Simulation summary

At the HSE level, neutral interstitial Zn (Zn_i) in ordered Cd0.75Zn0.25S [#160] (32-atom supercell) shows a calculated largest energy gap near the Fermi level of 1.034 eV, a calculated E_LUMO − E_HOMO of 0.520 eV, a total spin magnetic moment of the cell of 0.000 μ_B and a maximum local spin moment of 0.000 μ_B. According to HSE, a substitutional W impurity at the Mo site (W_Mo) (next to 6 Se) in a sheet of Mo2NbSe4Te2 (on 1 of 6 sublattice sites) (remark: doubtful: the cells may differ in a second way, such as a distortion that only some of them made, so their differences needn't come from the stated change) has a work function φ of 5.51 eV. According to BEEF-vdW, Zn substituting for Pt in Pt2NiAl3 [P-4m2] (1 in 8) has a density of states N(E) averaged over approximately E_F ± 0.4 eV of 0.520 states/eV per atom. At the GGA-PBEsol level, the (100) surface of K5H4F [Immm] (7.8 Å film) shows an electron affinity of 0.82 eV. According to HSE06+D3(BJ), an ultrathin sheet of ordered Zr0.6Ti0.4S2 [#12] (1-layer) has an ionisation energy of 6.83 eV. At the GGA-PBEsol level, a (100) slab of ordered InP0.6Sb0.4 [#5] (t_film = 14.5 Å) shows an ionisation energy of 4.44 eV. At the r2SCAN+rVV10+SOC level, a neutral missing Ag atom (v_Ag) (5-fold site) in Sn4AlAg3Sr2 [#115] (30-site supercell, all Δμ = 0 relative to the elemental phases) (remark: doubtful: it includes the strain energy of another functional's geometry) shows a defect formation enthalpy ΔH_f of 0.56 eV. According to HSE, a (010) slab of ordered K0.6Na0.4I [#71] (t_film = 13.7 Å) has a calculated smallest direct gap of 4.794 eV. At the MVS level, a (100) slab of Zn2Rh2Sr [#139] (t_film = 10.6 Å) shows a work function φ of 3.88 eV. According to r²SCAN, Hf5PtZn4 [P4/mmm] has a cell volume per atom of 17.8 Å³ per atom. According to r2SCAN+D3(BJ)-ATM, a (11-20) slab of GaNb2C [#166] (t_film = 6.2 Å) has a density of states N(E) averaged over approximately E_F ± 0.2 eV of 0.585 states/eV per atom. According to r²SCAN, the (11-20) surface of Cs2TcF6 [P-3m1] (9.3 Å film) has an average nearest-neighbour interatomic distance of 2.178 Å, a height difference between the highest and lowest nuclei in the film of 8.748 Å and a minimum atomic pair distance r_min of 1.881 Å. According to r2SCAN+D3(BJ), Pb2CdI6 [P-31m] has a m_h* (harmonic average over directions) of 0.705 m_0. According to r2SCAN+SOC, a substitutional Li impurity at the Si site (Li_Si) in Ir2Si [#62] (on 1 of 8 sublattice sites) (remark: doubtful: it includes the strain energy of another functional's geometry) has a substitutional energy of 1.08 eV. At the r2SCAN+SOC level, a substitutional In impurity at the Al site (In_Al) (site 2 of 3) in Al4Ag3AuSr2 [#21] (on 1 of 12 sublattice sites) shows a density of states N(E) averaged over approximately E_F ± 0.4 eV of 0.449 states/eV per atom. At the MACE-MPA-0 (machine-learned potential) level, MoVO5 [#8] shows a G_VRH of 42.88 GPa, a VRH Young's modulus of 110.8 GPa, a polycrystalline Poisson's ratio ν (Hill average) of 0.292, a speed of sound (longitudinal, polycrystalline) of 5.942 km/s, a speed of sound (shear waves, polycrystal) of 3.221 km/s and a θ_D from the mean sound velocity of 454.8 K. According to r2SCAN+SOC, a substitutional S impurity at the N site (S_N) in In3NAsSb [#44] (on 1 of 5 sublattice sites) has a density of states N(E) averaged over approximately E_F ± 0.4 eV of 0.135 states/eV per atom. At the GGA-PBEsol level, Nb6C5N [#162] shows a lowest zone-center optical phonon frequency (negative if imaginary) of 178.8 cm^-1. According to r2SCAN+SOC, Pt substituting for Mg (site 2 of 2) in Mg2SiO4 [P-3m1] (25% Pt) has a total spin magnetic moment of the cell of 1.94 μ_B, a maximum local spin moment of 1.335 μ_B and a maximum absolute site-resolved orbital moment m_orb of 0.422 μ_B. According to TM, a neutral Ag-on-Pd antisite (site 3 of 3) in Ca2Pd4AgSb3 [P-4m2] (30-atom cell) has a density of states N(E) averaged over approximately E_F ± 0.4 eV of 0.429 states/eV per atom. At the HSE level, La3Sb [Pm-3m] shows a density of states N(E) averaged over approximately E_F ± 0.2 eV of 1.028 states/eV per atom and an avg. Fermi velocity v_F of 4.704 10⁵ m/s. At the optB88-vdW level, SnZrHfS6 [#146] shows an electron band mass of 0.57 m_0. At the HSE level, a (110) slab of In3CuAgAu [#12] (t_film = 14.1 Å) shows a calculated band gap of 0.00 eV. At the HSE level, RhIr6Mo [#187] shows a density of states N(E) averaged over approximately E_F ± 0.4 eV of 0.785 states/eV per atom.